At the r2SCAN meta-GGA level, H trapped at a vacancy of N in TiTaN2 (space group I41/amd) (remark: not checked against measurements; the real crystal is probably full of vacancies, unlike this ideal one) shows a log₁₀ cv for 50% H trapping at 100 °C (cv in vacancies per host atom) of -32.6, a log₁₀ cv for 50% H trapping at 400 °C (cv in vacancies per host atom) of -18.2 and a log₁₀ cv for 50% H trapping at 800 °C (cv in vacancies per host atom) of -11.6. According to RPBE on rescaled r²SCAN geometries, hydrogen trapped by the boron vacancy in hexagonal hafnium boride HfB2 (space group P6/mmm) (remark: not checked against measurements) has a log₁₀ cv for 50% H trapping at 100 °C (cv in vacancies per host atom) of -27.0, a log₁₀ cv for 50% H trapping at 400 °C (cv in vacancies per host atom) of -15.4 and a log₁₀ cv for 50% H trapping at 800 °C (cv in vacancies per host atom) of -10.0. At the r2SCAN meta-GGA level, hydrogen trapped by the tantalum vacancy in tetragonal tantalum nitride Ta4N5 (space group I4/m) (remark: not checked against measurements) shows a log₁₀ cv for 50% H trapping at 100 °C (cv in vacancies per host atom) of -16.2, a log₁₀ cv for 50% H trapping at 400 °C (cv in vacancies per host atom) of -9.2 and a log₁₀ cv for 50% H trapping at 800 °C (cv in vacancies per host atom) of -6.0.